First-principles data

Compound & Symmetry & Theory & Remark & Energy of mixing from SrAlO3 and PbAlO3 in the Pm-3m structure [meV/atom] \\
\hline
SrPbAl2O6 & Fm-3m, cubic & rSCAN & doubtful: the cell and its end members may not have kept one structure & -6.291 \\